DFT results

compound & method & remark & through-sheet diffusion barrier from where the atom lands [eV] \\
\hline
one Sb atom on freestanding graphene with a single C vacancy surrounded by 3 substitutional N atoms in place of its rim atoms & HSE06+rVV10 on r2SCAN+rVV10 geometries & not checked against measurements; assumes that the spin changes freely & 4.56 \\